DFT results

3C-silicon carbide in No. 216, molybdenum incorporated on the silicon sublattice ($\mathrm{Mo_{Si}}$), 3C polytype, charge 0, spin 1, about Td symmetry, nucleus: C with 3 Si at 1.87 Å and 1 Mo at 2.03 Å, 2.03 Å from the atom with the most spin, mean of 4 alike / DFT-HSE06 / smallest-magnitude principal component of the carbon-13 HFC tensor: -13.2 MHz / intermediate-magnitude principal value of the ¹³C hyperfine tensor: -13.2 MHz / ¹³C hyperfine principal value A$_{zz}$ (largest in magnitude): -14.4 MHz / part of the ¹³C hyperfine constant a$_{iso}$ due to core-electron spin polarization: 1.29 MHz